{"compound": "an O vacancy near the interface of monoclinic HfO2(001) on amorphous SiO2", "system": "3.4 Å into the amorphous SiO2 from interface 1, at a site bonded to 2 Si", "method": "hybrid DFT (HSE06)", "remark": "one site in one model; a metastable level; this method missed its lab check; includes rebonding", "vertical level above valence band of monoclinic HfO2 (charge +2 to +1) [eV]": 5.33, "relaxation energy after the vertical transition (charge +2 to +1) [eV]": 2.70, "vertical level above valence band of monoclinic HfO2 (charge +1 to +2) [eV]": 0.46, "relaxation energy after the vertical transition (charge +1 to +2) [eV]": 2.16, "mass-weighted displacement ΔQ between the charge states (+2/+1) [amu^½ Å]": 4.5}